DFT results

The initial uptake of tricarbonyl(trimethylenemethane)ruthenium after the inhibitor 1-hexyne (100 Pa; a layer with a one-molecule gap in each cell wherever it stays) on clean TiN(100) slab versus an a-Si3N4 slab with mixed termination (4.3 NH2 + 4.3 NH per nm²) (p_precursor = 10 Pa) was studied in transition-state theory on optB88-vdW//r²SCAN+rVV10 (no better than guessing on published processes) (remark: r2SCAN+rVV10 missed its lab check on sticking probabilities; first steps on ideal surfaces, not a film's selectivity; one patch of a glass that a learned potential made; the limits are for a further step that takes 1 s or no time; the slab has a lower form; this approach missed its lab check on selectivity; uptake on TiN(100) is rough), where its lower limit of the base-10 logarithm of the rate of uptake on TiN(100) relative to that on Si3N4 at 150 °C equals -8.7, its lower limit of the base-10 logarithm of the rate of uptake on TiN(100) relative to that on Si3N4 at 250 °C equals -9.5, its lower limit of the base-10 logarithm of the rate of uptake on TiN(100) relative to that on Si3N4 at 350 °C equals -10.1, its upper limit of lg(R_TiN(100)/R_Si3N4) at T = 150 °C equals 9.1, its upper limit of lg(R_TiN(100)/R_Si3N4) at T = 250 °C equals 8.8 and its upper limit of lg(R_TiN(100)/R_Si3N4) at T = 350 °C equals 7.5.